Computed values

crystal & symmetry & case & functional & theoretical band gap [eV] \\
\hline
Ta$_{2}$Nb$_{2}$CN & Imm2, orthorhombic & on the lattice of Ta2Mo2CN & HSE06 & 0.0 \\
HfRuSi & Pnma, orthorhombic & - & BEEF-vdW & 0.0 \\